Simulation summary

an isolated pair of neutral Ag and Hg atoms (lowest electronic state found, head-on collision, by centre-of-mass energy) was studied in scalar-relativistic MP2 (remark: not checked against measurements; less sure, as one determinant describes the pair poorly), where its minimum internuclear distance at a collision energy of 300 eV equals 1.009 Å.

An O atom (bonded to 2 In and 1 Ga; 3.69 Å from the defect) at an O vacancy (charge 0; the missing O was bonded to 2 Ga and 1 Zn; nearest metals Ga at 1.6 Å, Ga at 1.7 Å, Zn at 1.8 Å, Ga at 3.7 Å and Zn at 3.9 Å) in amorphous In-Ga-Zn-O (In:Ga:Zn = 1:3:2) was studied in LAK on r2SCAN geometries (remark: such values missed their lab check; a learned potential made the glass), where its oxygen-17 quadrupolar coupling C_Q equals -3.85 MHz.

Within CCSD(T)//ωB97X-D3(BJ), the gas-phase dissociative electron attachment e⁻ + Ga(NMe3) → Ga⁻ + NMe3 (remark: not checked against measurements; an atom's spin-orbit lowering may be too small) is found to have a thermochemical reaction threshold ΔE(0 K) of 0.25 eV.

interstitial Cu in amorphous Sc2O3 (q = +1, EF = Eg/2 above the VBM, average of the lowest-energy sites of all cells) was studied in r2SCAN+rVV10 on r2SCAN geometries (remark: not checked against measurements; a learned potential made the glass), where its solution energy relative to bulk Cu equals 0.77 eV and its solution energy relative to an isolated Cu atom equals -3.37 eV.

the formation of the [NiF2(OH)(H2O)3]⁻ anion by H⁺ release from aqueous [NiF2(H2O)4] was studied in r2SCAN-D4/SMD//B3LYP-D4 with 12 explicit outer waters (remark: the same calculation in ωB97M-V/SMD missed its lab check; the method's mean absolute error on like measurements is 2.6 log units), where its −log₁₀ Ka (T = 25 °C) equals 8.5.

The band of the bend of NH bonded to two Si (the lower in wavenumber of 2 such; one mode per cell) at the reacting site before the step N-H* + Hf(NEtMe)4 → N-Hf(NEtMe)3* + HNEtMe on β-Si3N4(0001) with 6.0 NH2/nm² and 6.0 NH/nm² (in-plane cell area of 1.5 nm²) was studied in r2SCAN+rVV10 (remark: such values missed their lab check in r2SCAN+rVV10), where its ω_harm equals 777 cm^-1.

a single gas-phase pair of neutral S and Hg atoms (CM-frame energies, classical scattering off the repulsive wall of the lowest electronic state found) was studied in scalar-relativistic PBE0 (remark: not checked against measurements), where its diffusion cross section at 100 eV equals 4.20 Å², its diffusion cross section at 300 eV equals 2.64 Å², its diffusion cross section at 1000 eV equals 1.44 Å² and its diffusion cross section at 3000 eV equals 0.733 Å².

Within GGA-PBEsol, W65C35 with an amorphous structure (melt-and-quench method) (remark: some light atoms bonded to each other; a learned potential made the glass) is found to have a d_min(C–C) of 1.43 Å, a shortest C–W nearest-neighbor distance of 1.97 Å and a d_min(W–W) of 2.48 Å.

Within rev-vdW-DF2, an interstitial N atom beneath the Ru(0001) surface (N coverage 10.5 atoms/nm² (6 per cell), most weakly bound atom at its most stable subsurface site within 2.15 Å of the surface, the rest staying adsorbed) is found to have a h_N above the clean-surface top atomic plane of -1.12 Å, a closest nitrogen–ruthenium contact distance of 1.88 Å, a distance from N to its nearest N neighbor in the adlayer of 3.17 Å and a Bader net atomic charge Q(N) of -0.88 e.

Within RPBE-D3//r2SCAN+rVV10, trisilylamine adsorbed on bare β-Ga2O3(010) (undissociated, 0.73 molecules/nm²) (remark: not checked against measurements; the surface is metastable, as it has a lower form; at best metastable, as a reacted form is lower in r2SCAN+rVV10) is found to have an energy of adsorption, negative when adsorption is favorable of -1.41 eV.

gaseous Cu(acac) (name: (acetylacetonato)copper) was studied in ωB97M-V without VV10//ωB97X-D3(BJ), where its dipole moment μ equals 0.63 D.

The reaction O-H* + HfCpCl3 → O-Hf(C5H5)Cl2* + HCl (HfCpCl3 = trichloro(cyclopentadienyl)hafnium) on amorphous SiO2 film surface with an areal OH density of 4.1/nm² (10 Pa gas pressure, 1.45 nm² cell) was studied in transition-state theory on rev-vdW-DF2//r2SCAN+rVV10 (remark: this method missed its lab check on sticking probabilities; a lower path may exist; one patch of a glass that a learned potential made; the slab has a lower form), where its log10(r_net / s⁻¹) per site at 150 °C, competing reactions neglected equals 1.9, its log10(r_net / s⁻¹) per site at 250 °C, competing reactions neglected equals 1.0, its log10(r_net / s⁻¹) per site at 350 °C, competing reactions neglected equals 0.5 and its log10(r_net / s⁻¹) per site at 450 °C, competing reactions neglected equals 0.1.

H⁻ formation from gas-phase LuH by electron attachment with loss of atomic Lu was studied in ωB97M-V//ωB97X-D3(BJ) (remark: not checked against measurements; includes a large, rough spin-orbit shift; an atom's spin-orbit lowering may be too small), where its thermochemical reaction threshold ΔE(0 K) equals 2.38 eV.

Within a mean-field microkinetic model on r2SCAN+rVV10//rev-vdW-DF2 (worse than guessing on published processes), thermal ABC-type ALD of Mo3Si (A = MoCl5, B = SiCl4, C = H2) on Si-terminated Mo3Si(110) (doses: 10 Pa for 2 s then 100 Pa for 10 s then 100 Pa for 10 s, with 5 s purges) (remark: this model missed its lab check; etching; that may be false, as this functional puts deposition too far uphill; the amount may depend on the film's assumed reach) is found to have a net growth per cycle (GPC) of Mo at 400 °C of -3.5 atoms/nm² and a net growth per cycle (GPC) of Si at 400 °C of -1.2 atoms/nm².

Ca on Si's site in 4H-SiC in P63mc (on the quasi-cubic site of Si, net spin 2 μB at charge 0 and 1 μB at charge -1) was studied in DD-r2SCAN (remark: the spin is unsure), where its (0/−1) charge transition level above the VBM equals 1.26 eV and its (0/−1) charge transition level below the CBM equals 2.24 eV.

the reaction SiH3Cl* → SiH2Cl* + H* on Si-terminated CoSi2(111) precovered with 5.4 SiCl per nm² (in-plane cell area 1.12 nm²) was studied in optB88-vdW//rev-vdW-DF2 (remark: the same calculation in rev-vdW-DF2 missed its lab check on clean surfaces' barriers; any barrier to entering the layer is left out; DFT didn't follow the whole path), where its ETS − E(gas-phase reactant) equals 0.25 eV.